First-principles data

| Formula | Symmetry | System | Functional | Remark | Result |
|---|---|---|---|---|---|
| hexagonal K$_2$TlSb | P6$_3$/mmc, no. 194 | - | DFT-r2SCAN | - | net spin moment 0.00 μ_B/atom |
| orthorhombic RbFeZnP$_2$ | Cccm, no. 66 | transition: Néel | r2SCAN fit to orders, mean field | - | T_N^MF (total-energy mapping) 2149 K |
| triclinic ordered Cd$_{0.5}$Zn$_{0.5}$VO$_3$ | P$\bar{1}$, no. 2 | - | DFT-r2SCAN | - | ρ$_{calc}$ 4.94 g/cc; energy above the lowest-energy combination of other phases 33 meV/atom; cohesion energy 5.06 eV/atom |
| monoclinic P$_2$SeS$_2$ | Cm, no. 8 | - | DFT-r2SCAN | - | E$_{form}$ -0.12 eV/atom |
| tetragonal BaIn$_2$Po$_4$ | I422, no. 97 | - | DFT-r2SCAN | - | E$_{form}$ -0.78 eV/atom |
| 1T-tin diselenide | P$\bar{3}$m1, no. 164 | - | optB86b-vdW | - | net spin moment 0.00 μ_B/atom |
| rhombohedral AuScO$_2$ | R$\bar{3}$m, no. 166 | - | DFT-PBEsol | - | ρ$_{calc}$ 8.40 g/cc |
| orthorhombic CuGa | Cmcm, no. 63 | - | r2SCAN+rVV10 | - | atomic volume 13.6 Å^3/atom |
| orthorhombic potassium tetrafluorogallate | Cmc2$_1$, no. 36 | - | DFT-r2SCAN | - | net spin moment 0.00 μ_B/atom |
| triclinic Cu$_3$Mn$_4$IrO$_{12}$ | P1, no. 1 | - | DFT-r2SCAN | the magnetic order is undecided | net spin moment 0.20 μ_B/atom |
| cubic TlCaI$_3$ | Pm$\bar{3}$m, no. 221 | - | DFT-HSE06 | - | calculated smallest direct band-gap energy E$_g$,dir 3.76 eV |
| KSiBO4 | P63 | - | DFT-HSE06 | - | net spin moment 0.00 μ_B/atom |
| CsAlSiS4 | I-4 | - | r2SCAN+rVV10 | - | net spin moment 0.00 μ_B/atom |
| trigonal Ba$_3$HfRe$_2$O$_9$ | P$\bar{3}$m1, no. 164 | - | DFT-r2SCAN | - | atomic volume 13.6 Å^3/atom |
| cubic (NH$_4$)$_2$KMoF$_6$ | Fm$\bar{3}$m, no. 225 | - | DFT-r2SCAN | - | ρ$_{calc}$ 2.51 g/cc; energy above the lowest-energy combination of other phases 23 meV/atom; cohesion energy 3.76 eV/atom |
| tetragonal Cs$_3$MnF$_5$ | P4/mmm, no. 123 | - | r2SCAN+U | - | atomic volume 21.4 Å^3/atom |